Computed values

When a (100) slab of TiSiGe in Fdd2 (6.1 Å film) is calculated with DFT-PBEsol, the work function is 4.07 eV.